Q: What does DFT (r2SCAN) give for PdPtCuZn [P4/mmm]?
A: The crystal density is 13.14 g/cm3, the formation energy with respect to competing phases is 3 meV per atom, the cohesive energy is 4.20 eV atom⁻¹ and the total density of states (TDOS) at E$_F$ is 0.17 per eV per atom.

Task: estimate the r²SCAN+U result for Cs$_2$NaNiF$_6$ [C2/m].
Answer: crystal density 4.62 g/cm3 and formation energy with respect to competing phases -6 meV per atom

Q: What does r²SCAN+rVV10 give for Sr$_2$SeI$_2$ [P$\bar{3}$m1]?
A: The crystal density is 4.37 g/cm3 and the cohesive energy is 4.00 eV atom⁻¹.

Q: What does DFT (r2SCAN) give for ScRhBi [P$\bar{6}$2m]?
A: The crystal density is 9.78 g/cm3, the formation energy with respect to competing phases is 43 meV per atom, the cohesive energy is 4.61 eV atom⁻¹ and the total density of states (TDOS) at E$_F$ is 0.51 per eV per atom.